Simulation summary

MoWZr(001) surface [Imma] by PBEsol → E_surf 3.1 J/m²
Ag4HgGe2S7 [Cc], (010) surface by r2SCAN (remark: perhaps lowered by a distortion) → E_surf 0.4 J/m²
Ti6BN3 [P21/m], (20-1) surface by r2SCAN → E_surf 2.0 J/m²
Ta3AuBi11LaO28(001) surface [P1] by r2SCAN → E_surf 0.6 J/m²